the Pt(001)/P4mm-PbTiO₃(001)/Pt(001) junction in short circuit (17 cation planes thick, ending in TiO2, fcc Pt strained to fit the film, abrupt single-domain model, with Nb in place of all the outermost cations at its top interface, polarized away from the top interface, at the interface that the polarization points away from) was studied in r²SCAN+rVV10 (remark: not checked against measurements), where its interlayer spacing between the last cation layer of the film and the first electrode layer equals 2.34 Å, its first-layer buckling of the electrode equals 0.00 Å, its σ_Bader (electrode half next to the interface) equals -0.31 e/nm², its mean Bader charge on the outermost oxygen atoms of the film equals -1.16 e and its maximum vertical offset Δz of the film's O from its outermost cations (positive toward the electrode) equals 0.08 Å.

Within r²SCAN+rVV10, (001)-oriented polar orthorhombic Hf₀.₅Zr₀.₅O₂ (space group Pca2_1) between short-circuited titanium-terminated TiN(111) electrodes (8 cation planes thick, ordered alloy, rock-salt TiN strained to fit the film, abrupt single-domain model, polarization counted from cubic fluorite, with Ti in place of all the outermost cations at its top interface, polarized toward the top interface, at the interface that the polarization points toward) (remark: not checked against measurements; the film became distorted at an interface; the film reconstructed here) is found to have an interlayer spacing between the last cation layer of the film and the first electrode layer of 2.56 Å, a first-layer buckling of the electrode of 0.13 Å, a σ_Bader (electrode half next to the interface) of 6.95 e/nm², a mean Bader charge on the outermost oxygen atoms of the film of -1.36 e and a maximum vertical offset Δz of the film's O from its outermost cations (positive toward the electrode) of 1.47 Å.

Within r²SCAN+rVV10, a shorted capacitor of (0001)-oriented wurtzite-type AlN with (001)-oriented, MoO₂-terminated SrMoO₃ electrodes (8 cation planes thick, cubic perovskite SrMoO3 strained to fit the film, single domain, at the interface that the polarization points away from) (remark: not checked against measurements; an electrode reconstructed; an interface reacted) is found to have an interlayer spacing between the last cation layer of the film and the first electrode layer of 2.65 Å, a first-layer buckling of the electrode of 2.79 Å, a σ_Bader (electrode half next to the interface) of 1.36 e/nm², a mean Bader charge on the outermost nitrogen atoms of the film of -1.99 e and a maximum vertical offset Δz of the film's N from its outermost cations (positive toward the electrode) of 2.62 Å.

a shorted capacitor of wurtzite Al0.67Sc0.33N (0001) between Pt(111) electrodes (8 cation planes thick, ordered alloy with zigzag chains of the rarer cation, at -2% biaxial strain, fcc Pt strained to fit the film, abrupt single-domain model, at the interface that the polarization points away from) was studied in r²SCAN+rVV10 (remark: not checked against measurements), where its interlayer spacing between the last cation layer of the film and the first electrode layer equals 2.62 Å, its first-layer buckling of the electrode equals 0.39 Å, its σ_Bader (electrode half next to the interface) equals 0.91 e/nm², its mean Bader charge on the outermost nitrogen atoms of the film equals -1.80 e and its maximum vertical offset Δz of the film's N from its outermost cations (positive toward the electrode) equals 0.55 Å.